First-principles data

(110) tetragonal MnFe2Co surface (space group P4mm), film thickness 7.9 Å by MACE-MPA-0 (machine-learned potential) → surface energy per unit area 2.33 J m⁻²